DFT results

non-crystalline Ga-Zn oxide of metal composition Ga:Zn = 1:1, O atom (bonded to 1 Ga and 2 Zn; 3.81 Å from the defect) at interstitial H (charge +1; as a hydroxyl; nearest metals Ga at 2.4 Å, Zn at 2.6 Å, Ga at 3.2 Å, Zn at 3.4 Å and Zn at 3.6 Å) by r²SCAN (remark: not checked against measurements; a learned potential made the glass; includes a lasting rearrangement of the glass; without the cell's charged background, about 0.2 eV higher per unit of positive charge; with the core hole its sign may differ) -> initial-state O 1s core-level shift (CLS) from the mean O binding energy in the defect-free film -0.33 eV, defect-induced initial-state shift in the O 1s binding energy of the same atom 0.08 eV
amorphous indium gallium zinc oxide with an atomic ratio of In:Ga:Zn = 1:2:1, O atom (bonded to 3 Ga and 1 Zn; 3.58 Å from the defect) at interstitial H (charge +1; as a hydroxyl; nearest metals Ga at 2.3 Å, In at 2.6 Å, Ga at 2.8 Å, Ga at 2.8 Å and Ga at 2.9 Å) by r²SCAN (remark: not checked against measurements; a learned potential made the glass; without the cell's charged background, about 0.2 eV higher per unit of positive charge; with the core hole its sign may differ) -> initial-state O 1s core-level shift (CLS) from the mean O binding energy in the defect-free film 0.78 eV, defect-induced initial-state shift in the O 1s binding energy of the same atom 0.21 eV
amorphous indium gallium zinc oxide with an atomic ratio of In:Ga:Zn = 2:1:3, O atom (bonded to 2 In and 1 Zn; 2.57 Å from the defect) at an O vacancy with one H 2.2 Å away (charge -1; as H on metal; the missing O was bonded to 1 Ga and 2 Zn; the metals nearest to the vacant site are In at 1.6 Å, In at 1.8 Å, Ga at 2.5 Å, Zn at 2.6 Å and Zn at 3.2 Å) by r²SCAN (remark: not checked against measurements; a learned potential made the glass; the structure isn't a minimum in HSE06; metals trap two of the electrons, and in HSE06 such forms are almost never as stable as charge +1; includes a lasting rearrangement of the glass; without the cell's charged background, about 0.2 eV higher per unit of positive charge; with the core hole its sign may differ) -> initial-state O 1s core-level shift (CLS) from the mean O binding energy in the defect-free film -0.29 eV, defect-induced initial-state shift in the O 1s binding energy of the same atom 0.10 eV
amorphous In-Ga-Zn oxide (In:Ga:Zn = 2:3:1), O atom (bonded to 3 Ga; 2.55 Å from the defect) at interstitial H (charge -1; as a hydroxyl; nearest metals Ga at 2.4 Å, Zn at 2.6 Å, In at 2.8 Å, Ga at 3.0 Å and Ga at 3.1 Å) by r²SCAN (remark: not checked against measurements; a learned potential made the glass; metals trap two of the electrons, and in HSE06 such forms are almost never as stable as charge +1; includes a lasting rearrangement of the glass; without the cell's charged background, about 0.2 eV higher per unit of positive charge; with the core hole its sign may differ) -> initial-state O 1s core-level shift (CLS) from the mean O binding energy in the defect-free film -0.20 eV, defect-induced initial-state shift in the O 1s binding energy of the same atom -0.75 eV
low-density a-InGaZnO₄ (ρ = 5.24 g/cm³), O atom (bonded to 2 Ga; 2.61 Å from the defect) at an O vacancy holding one H (charge -1; as H on metal; the missing O was bonded to 1 In, 1 Ga and 1 Zn; nearest metals Ga at 1.5 Å, Zn at 1.7 Å, In at 2.3 Å, Zn at 3.0 Å and Zn at 3.3 Å) by r²SCAN (remark: not checked against measurements; a learned potential made the glass; it may ionize in a larger cell; metals trap two of the electrons, and in HSE06 such forms are almost never as stable as charge +1; without the cell's charged background, about 0.2 eV higher per unit of positive charge; with the core hole its sign may differ) -> initial-state O 1s core-level shift (CLS) from the mean O binding energy in the defect-free film -0.77 eV, defect-induced initial-state shift in the O 1s binding energy of the same atom -0.04 eV
Ga₂O₃ in the amorphous phase, O atom (bonded to 4 Ga; 2.48 Å from the defect) at an O vacancy (charge 0; the missing O was bonded to 3 Ga; nearest metals Ga at 1.6 Å, Ga at 1.7 Å, Ga at 1.8 Å, Ga at 3.2 Å and Ga at 3.4 Å) by r²SCAN (remark: not checked against measurements; a learned potential made the glass; with the core hole its sign may differ) -> initial-state O 1s core-level shift (CLS) from the mean O binding energy in the defect-free film -0.11 eV, defect-induced initial-state shift in the O 1s binding energy of the same atom 0.09 eV
amorphous In-Ga oxide (In:Ga = 2:1), O atom (bonded to 2 In and 1 Ga; 3.02 Å from the defect) at an O vacancy (charge +2; the missing O was bonded to 3 In; nearest metals In at 2.3 Å, In at 2.6 Å, Ga at 2.9 Å, In at 3.3 Å and Ga at 3.4 Å) by r²SCAN (remark: not checked against measurements; a learned potential made the glass; without the cell's charged background, about 0.2 eV higher per unit of positive charge; with the core hole its sign may differ) -> initial-state O 1s core-level shift (CLS) from the mean O binding energy in the defect-free film 0.16 eV, defect-induced initial-state shift in the O 1s binding energy of the same atom 0.09 eV
amorphous In-Zn oxide (In:Zn = 2:1), O atom (neighbours Zn at 1.92 Å (which has 4 O), In at 2.05 Å (5 O), In at 2.07 Å (6 O); 3.07 Å from the defect) at interstitial H (charge -1; as H on metal; nearest metals In at 1.8 Å, In at 2.0 Å, Zn at 2.9 Å, Zn at 3.1 Å and In at 3.4 Å) by r²SCAN (remark: not checked against measurements; a learned potential made the glass; usually not the lowest form at this charge; without the cell's charged background, about 0.2 eV higher per unit of positive charge; with the core hole its sign may differ) -> initial-state O 1s core-level shift (CLS) from the mean O binding energy in the defect-free film -0.72 eV, defect-induced initial-state shift in the O 1s binding energy of the same atom -0.52 eV
non-crystalline Ga-Zn oxide of metal composition Ga:Zn = 2:1, O atom (bonded to 1 Ga and 2 Zn; 3.09 Å from the defect) at interstitial H (charge -1; as a hydroxyl; nearest metals Ga at 2.4 Å, Ga at 2.4 Å, Ga at 2.6 Å, Ga at 2.9 Å and Ga at 3.0 Å) by r²SCAN (remark: not checked against measurements; a learned potential made the glass; metals trap two of the electrons; includes a lasting rearrangement of the glass; without the cell's charged background, about 0.2 eV higher per unit of positive charge; with the core hole its sign may differ) -> initial-state O 1s core-level shift (CLS) from the mean O binding energy in the defect-free film -0.36 eV, defect-induced initial-state shift in the O 1s binding energy of the same atom 0.03 eV
non-crystalline In-Zn oxide of metal composition In:Zn = 5:1, O atom (bonded to 4 In; 2.72 Å from the defect) at an O vacancy holding two H (charge 0; as two H on metals; the missing O was bonded to 3 In; nearest metals In at 1.8 Å, In at 2.3 Å, In at 2.4 Å, In at 3.1 Å and In at 3.3 Å) by r²SCAN (remark: not checked against measurements; a learned potential made the glass; with the core hole its sign may differ) -> initial-state O 1s core-level shift (CLS) from the mean O binding energy in the defect-free film 0.29 eV, defect-induced initial-state shift in the O 1s binding energy of the same atom 0.26 eV
amorphous In-Ga oxide (In:Ga = 1:1), O atom (bonded to 3 Ga; 2.84 Å from the defect) at an O vacancy (charge +2; the missing O was bonded to 1 In and 2 Ga; nearest metals Ga at 2.1 Å, In at 2.3 Å, Ga at 2.4 Å, Ga at 3.0 Å and In at 3.5 Å) by r²SCAN (remark: not checked against measurements; a learned potential made the glass; without the cell's charged background, about 0.2 eV higher per unit of positive charge; with the core hole its sign may differ) -> initial-state O 1s core-level shift (CLS) from the mean O binding energy in the defect-free film 0.20 eV, defect-induced initial-state shift in the O 1s binding energy of the same atom 0.04 eV
non-crystalline In-Ga oxide of metal composition In:Ga = 3:1, O atom (bonded to 1 In and 2 Ga; to 2 Ga without the defect; 2.45 Å from the defect) at interstitial H (charge -1; as H on metal; nearest metals Ga at 1.7 Å, In at 2.3 Å, Ga at 2.9 Å, Ga at 3.2 Å and In at 3.3 Å) by r²SCAN (remark: not checked against measurements; a learned potential made the glass; usually not the lowest form at this charge; without the cell's charged background, about 0.2 eV higher per unit of positive charge; with the core hole its sign may differ) -> initial-state O 1s core-level shift (CLS) from the mean O binding energy in the defect-free film -0.30 eV, defect-induced initial-state shift in the O 1s binding energy of the same atom -0.13 eV